Task: estimate the r2SCAN+rVV10 result for the reaction SiMe3Cl → SiMe3* + Cl* (SiMe3Cl = chlorotrimethylsilane) on clean W(110) surface (1.13 nm² of surface per supercell).
Answer: qB(reacting W, TS) from Bader charge analysis 0.04 e, qB(reacting Si, TS) from Bader charge analysis 2.66 e and qB(reacting Cl, TS) from Bader charge analysis -0.75 e